Calculated properties

* AuGa2 (Fm-3m): DFT-PBEsol B0 87 GPa
* Ga6PAs5 (Cm), -2% (010) biaxial strain: DFT-r2SCAN largest P–ligand distance in the first coordination shell 2.365 angstrom, strain component in the direction normal to (010) 1.142 %
* cinnabar (HgS): DFT (LDA) Voigt–Reuss–Hill shear modulus 17.97 GPa, aggregate Young's modulus Y (VRH) 46.08 GPa, c11 55.35 GPa, c12 17.17 GPa, c13 27.64 GPa [lab value: C11 = 35 GPa (α, 300 K), C12 = 7.02 GPa (cinnabar, single crystal), C13 = 8.66 GPa (α (cinnabar), single crystal, constant electric field)]
* Mn4V3Ge (R-3m): DFT-PBEsol net spin moment 0.12 Bohr magnetons per atom
* La8As2Te4SeS (C2/m): DFT-r2SCAN mean density of states in a window of roughly ±0.4 eV centred on EF 0.475 states/eV per atom, Voigt–Reuss–Hill shear modulus 34.88 GPa, aggregate Young's modulus Y (VRH) 88.54 GPa, Hill-averaged Poisson ratio 0.270, speed of sound (longitudinal, polycrystalline) 4.203 km/s, S-wave velocity of the polycrystalline material 2.361 km/s
* CsBrF6 (R-3m): DFT-PBEsol Voigt–Reuss–Hill shear modulus 4.81 GPa, aggregate Young's modulus Y (VRH) 12.64 GPa, c11 18.85 GPa, c12 7.58 GPa, c13 7.30 GPa
* Co10VTa5 (Immm), +1.5% (001) biaxial strain: PET-OMat-S (machine-learned potential) volume per atom 13.1 Å³/atom
* C5H13N3O3 (P-1), +2% (001) biaxial strain: HSE06+D3(BJ) calculated direct band gap 5.760 eV, strain energy 0.783 meV atom⁻¹, average in-plane stress (tensile positive) 0.627 GPa
* SnTa2Te5Se (Cm): optB86b-vdW mean density of states in a window of roughly ±0.2 eV centred on EF 0.441 states/eV per atom
* AlB3Sb4 (R3m): DFT (LDA) (remark: doubtful: it includes the strain energy of another functional's geometry) E_form 0.36 eV atom⁻¹
* TlOI (Pmmn): PBEsol+D3(BJ) calculated bandgap 0.00 eV
* ordered Sc2Te0.5Se2.5 (C2): DFT-PBEsol (remark: doubtful) me* 1.16 mₑ